Relaxed structures from a DFT study of these cases:
- the reaction Al(NH3)* + NH3(g) → Al(NH3)2* at a top Al atom (originally bonded to 5 F) on α-AlF3(11-20)
- the reaction Al(NH3)2* + 3 F* → Al vacancy + AlF3(NH3)2(g) at a top Al atom (originally bonded to 5 F) on α-AlF3(11-20)
- the reaction Al* + 3 F* → Al vacancy + AlF3(g) at a top Al atom (originally bonded to 5 F) on α-AlF3(11-20)
- the reaction Al* + 3 F* + 2 NH3(g) → Al vacancy + AlF3(NH3)2(g) at a top Al atom (originally bonded to 5 F) on α-AlF3(11-20)
- the vacancy left by removing a top Al atom (originally bonded to 5 F) and 3 F on α-AlF3(11-20)
- the etch reaction AlF3(s) + 2 NH3(g) → AlF3(NH3)2(g) of bulk AlF3 (R-3c)
- a top Al atom (originally bonded to 5 F) carrying 1 NH3 on α-AlF3(11-20)
- a top Al atom (originally bonded to 5 F) carrying 2 NH3 on α-AlF3(11-20)

They can include metastable forms and reference structures, such as a clean host or a free molecule. Learned potentials proposed many of the starting structures, and made any amorphous part.

A slab (Al32F96H6N2), relaxed in r2SCAN+rVV10 with the first 20 atoms held:
136
Lattice="11.8504 0 0 4.3882 11.694 0 0 0 30" pbc="T T F"
F 0.965 1.328 6.005
F 8.915 1.521 6.021
F 5.028 4.251 6.005
F 12.96 4.435 6.013
F 9.062 7.156 6.022
F 5.164 7.356 6.008
F 13.143 10.1 6.006
F 9.213 10.267 6
F 6.961 2.878 6.901
F 11.018 5.801 6.902
F 15.077 8.724 6.902
F 7.287 11.648 6.902
Al 1.901 1.391 7.354
Al 7.961 1.445 7.357
Al 5.964 4.315 7.354
Al 12.016 4.366 7.356
Al 10.017 7.234 7.358
Al 4.225 7.288 7.354
Al 8.283 10.21 7.353
Al 14.081 10.161 7.354
F 12.882 2.878 7.974
F 5.092 5.802 7.973
F 9.155 8.725 7.972
F 13.211 11.648 7.972
F 6.495 0.765 8.133
F 3.369 2.066 8.124
F 10.55 3.682 8.126
F 2.754 6.611 8.113
F 11.485 7.921 8.123
F 7.417 4.986 8.156
F 6.83 9.534 8.164
F 15.538 10.832 8.163
F 5.382 3.417 8.744
F 1.32 0.494 8.754
F 8.544 2.329 8.766
F 12.586 5.263 8.751
F 9.426 6.349 8.766
F 4.806 8.18 8.758
F 13.498 9.275 8.76
F 8.87 11.099 8.759
F 10.858 1.41 9.243
F 3.06 4.338 9.191
F 11.185 10.194 9.233
F 7.114 7.257 9.26
Al 14.019 5.821 9.635
Al 3.958 2.86 9.655
Al 9.973 2.901 9.665
Al 8.006 5.768 9.686
Al 6.22 8.74 9.692
Al 12.074 8.705 9.658
Al 16.151 11.633 9.694
Al 10.288 11.676 9.669
F 4.934 1.42 10.123
F 8.998 4.337 10.13
F 13.045 7.264 10.111
F 5.26 10.184 10.147
F 7.307 0.611 10.58
F 2.567 2.233 10.572
F 11.388 3.517 10.561
F 6.625 5.166 10.645
F 3.559 6.433 10.566
F 10.661 8.088 10.558
F 7.615 9.349 10.637
F 14.751 11.011 10.624
F 4.586 3.726 11.104
F 13.422 4.977 11.109
F 0.568 0.786 11.159
F 9.356 2.056 11.157
F 8.634 6.614 11.167
F 5.556 7.893 11.158
F 12.686 9.549 11.153
F 9.666 10.826 11.157
F 11.014 5.795 11.524
F 7.016 2.92 11.624
F 15.017 8.702 11.601
F 7.307 11.634 11.66
Al 12.019 4.384 12.025
Al 10.069 7.226 12.027
Al 1.998 1.44 12.096
Al 7.932 1.445 12.053
Al 5.953 4.3 12.11
Al 4.119 7.247 12.056
Al 8.272 10.195 12.097
Al 14.096 10.16 12.079
F 12.903 2.912 12.498
F 5.048 5.8 12.529
F 9.188 8.706 12.503
F 13.209 11.647 12.503
F 10.581 3.802 12.938
F 11.509 7.776 12.94
F 6.509 0.879 12.975
F 3.398 2.018 12.991
F 15.517 10.702 13.044
F 7.304 4.963 13.132
F 2.75 6.688 13.062
F 6.897 9.585 13.091
F 5.366 3.417 13.505
F 12.554 5.255 13.49
F 4.716 8.126 13.518
F 1.354 0.625 13.565
F 8.529 2.191 13.6
F 9.516 6.424 13.569
F 13.508 9.371 13.617
F 8.875 10.95 13.633
F 10.864 1.414 13.748
F 11.195 10.18 13.722
F 3.044 4.366 13.946
F 7.195 7.337 13.943
Al 9.994 2.889 14.31
Al 12.023 8.694 14.341
Al 8.106 5.816 14.448
Al 6.101 8.698 14.411
Al 10.33 11.678 14.374
Al 16.178 11.664 14.37
Al 13.973 5.778 14.548
Al 3.944 2.845 14.599
F 8.983 4.278 14.799
F 5.396 10.283 14.85
F 4.914 1.32 14.914
F 13.057 7.321 14.94
F 2.509 2.308 15.377
H 4.315 6.947 15.523
F 10.987 8.568 15.627
F 10.954 3.031 15.662
F 11.313 11.66 15.702
N 3.59 6.28 15.784
F 15.33 11.647 15.783
F 4.606 3.764 15.888
H 12.168 4.482 15.896
F 5.839 8.1 15.937
H 1.764 3.801 16.048
N 13.152 4.725 16.023
H 4.095 5.401 16.005
F 7.751 6.05 16.034
H 3.243 6.651 16.665
H 13.22 5.121 16.955

A slab (Al32F96H6N2), relaxed in r2SCAN+rVV10 with the first 20 atoms held:
136
Lattice="11.8504 0 0 4.3882 11.694 0 0 0 30" pbc="T T F"
F 0.965 1.328 6.005
F 8.915 1.521 6.021
F 5.028 4.251 6.005
F 12.96 4.435 6.013
F 9.062 7.156 6.022
F 5.164 7.356 6.008
F 13.143 10.1 6.006
F 9.213 10.267 6
F 6.961 2.878 6.901
F 11.018 5.801 6.902
F 15.077 8.724 6.902
F 7.287 11.648 6.902
Al 1.901 1.391 7.354
Al 7.961 1.445 7.357
Al 5.964 4.315 7.354
Al 12.016 4.366 7.356
Al 10.017 7.234 7.358
Al 4.225 7.288 7.354
Al 8.283 10.21 7.353
Al 14.081 10.161 7.354
F 12.882 2.878 7.974
F 5.092 5.802 7.973
F 9.155 8.725 7.972
F 13.211 11.648 7.972
F 6.494 0.765 8.133
F 3.368 2.065 8.125
F 10.55 3.682 8.125
F 2.754 6.611 8.113
F 11.485 7.921 8.122
F 7.417 4.985 8.157
F 6.83 9.534 8.165
F 15.537 10.832 8.163
F 5.382 3.417 8.745
F 1.32 0.495 8.754
F 8.543 2.329 8.766
F 12.586 5.263 8.751
F 9.426 6.349 8.766
F 4.806 8.18 8.758
F 13.498 9.275 8.76
F 8.87 11.099 8.759
F 10.858 1.41 9.243
F 3.06 4.338 9.191
F 11.185 10.194 9.232
F 7.114 7.257 9.259
Al 14.019 5.821 9.636
Al 3.958 2.86 9.656
Al 9.973 2.9 9.665
Al 8.006 5.768 9.686
Al 6.22 8.74 9.692
Al 12.074 8.706 9.657
Al 16.151 11.633 9.694
Al 10.288 11.676 9.668
F 4.934 1.42 10.124
F 8.998 4.337 10.13
F 13.045 7.264 10.111
F 5.259 10.184 10.147
F 7.307 0.611 10.58
F 2.568 2.232 10.575
F 11.389 3.516 10.56
F 6.627 5.168 10.649
F 3.559 6.432 10.567
F 10.66 8.089 10.556
F 7.614 9.35 10.639
F 14.751 11.01 10.623
F 4.588 3.727 11.104
F 13.422 4.977 11.108
F 0.569 0.786 11.16
F 9.356 2.056 11.157
F 8.635 6.615 11.166
F 5.555 7.892 11.158
F 12.685 9.55 11.152
F 9.665 10.826 11.157
F 11.015 5.796 11.52
F 7.018 2.922 11.625
F 15.016 8.7 11.601
F 7.306 11.634 11.665
Al 12.018 4.385 12.024
Al 10.07 7.227 12.024
Al 1.997 1.441 12.098
Al 7.931 1.445 12.052
Al 5.955 4.302 12.112
Al 4.118 7.247 12.057
Al 8.272 10.195 12.098
Al 14.095 10.159 12.078
F 12.902 2.912 12.499
F 5.049 5.8 12.53
F 9.189 8.706 12.504
F 13.209 11.647 12.503
F 10.579 3.801 12.937
F 11.512 7.778 12.935
F 6.508 0.88 12.973
F 3.395 2.02 12.997
F 15.519 10.7 13.042
F 7.303 4.963 13.14
F 2.75 6.688 13.063
F 6.898 9.583 13.094
F 5.365 3.417 13.504
F 12.552 5.257 13.487
F 4.716 8.126 13.518
F 1.352 0.628 13.57
F 8.526 2.192 13.6
F 9.521 6.422 13.564
F 13.508 9.372 13.616
F 8.875 10.951 13.634
F 10.859 1.41 13.744
F 11.196 10.182 13.72
F 7.194 7.333 13.947
F 3.043 4.368 13.95
Al 9.992 2.886 14.308
Al 12.021 8.695 14.339
Al 6.101 8.696 14.413
Al 10.331 11.679 14.373
Al 16.176 11.662 14.369
Al 8.115 5.818 14.452
Al 13.968 5.779 14.549
Al 3.946 2.849 14.604
F 8.985 4.276 14.802
F 4.914 1.322 14.916
F 13.054 7.323 14.94
F 5.396 10.282 14.85
F 2.514 2.317 15.389
H 4.305 6.951 15.526
F 10.98 8.567 15.62
F 10.955 3.023 15.658
F 11.315 11.663 15.701
N 3.582 6.281 15.787
F 15.325 11.643 15.78
F 4.617 3.77 15.886
H 12.159 4.478 15.885
F 5.833 8.097 15.938
N 13.14 4.729 16.021
H 4.091 5.404 16.006
F 7.8 6.074 16.042
H 1.757 3.807 16.054
H 3.234 6.65 16.668
H 13.195 5.131 16.952
